First-principles data

We ran LDA on a sheet of NbRhS4 and found that its calculated VBM–CBM gap is 0.19 eV.